DFT results

KSrCaBiO5 [Imm2] was studied in PBEsol+D3(BJ) (remark: doubtful: it includes the strain energy of another functional's geometry), where its E_mix (ref. KSr2BiO5 and KCa2BiO5, both Immm) equals 8.237 meV atom⁻¹.